HSE06 gives Ag$_{2}$ZrTeO$_{6}$ [R$\bar{3}$, rhombohedral] a calculated band gap of 3.53 eV.
HSE06 gives Y$_{3}$BiO$_{7}$ [Cmcm, orthorhombic] a calculated band gap of 2.88 eV.
HSE06 gives AgInMo$_{2}$O$_{8}$ [C2/c, monoclinic] a calculated band gap of 4.39 eV. As measured, AgInMo2O8 (phase not stated) has an optical gap of 2.25 eV (powder, nanostructure, hydrothermal nanosheets, UV-vis diffuse reflectance).
r2SCAN+rVV10 gives Ba$_{4}$ZrN$_{4}$ [P$\bar{1}$, triclinic] a calculated band gap of 1.32 eV.
r2SCAN+rVV10 gives LiNO3 [R-3c, no. 167] a calculated band gap of 3.65 eV.
HSE06 predicts that PdAl15W8O48 [C2] has a calculated band gap of 1.90 eV.
r2SCAN+rVV10 gives HfRh$_{3}$B [Pm$\bar{3}$m, cubic] a calculated band gap of 0.00 eV.
HSE06 predicts that CaTi$_{2}$SnO$_{6}$ [Amm2, orthorhombic] has a calculated band gap of 2.99 eV.